Computed values

compound, symmetry, case, method, volume change [%]
Bi2AuGa, "R3m, rhombohedral", under 6 GPa, r2SCAN, -11.07
NiAs-type TiAs, -, under 6 GPa, r2SCAN, -4.350
TaCuAg2Te4, "P-42m, tetragonal", under 1.5 GPa, r2SCAN, -5.409
SnIn, "P4/mmm, tetragonal", under 4 GPa, PBEsol, -6.528
SnGeSi4, "P3m1, trigonal", under 4 GPa, r2SCAN, -4.457
HfMgN2, "R-3m, rhombohedral", under 5 GPa, r2SCAN, -2.340
TlF, "P4/nmm, tetragonal", under 1.5 GPa, r2SCAN+rVV10, -4.957
TlLi2I3, "P-4m2, tetragonal", under 3 GPa, r2SCAN, -12.11
Sn5Si2C, "P3m1, trigonal", under 8 GPa, r2SCAN, -10.21
MnCu4Se4, "I-42m, tetragonal", under 4 GPa, r2SCAN, -5.063
TiSi2C3, "P3m1, trigonal", under 15 GPa, r2SCAN, -6.338
Pd2La2GeAs, "P-6m2, hexagonal", under 4 GPa, r2SCAN, -3.965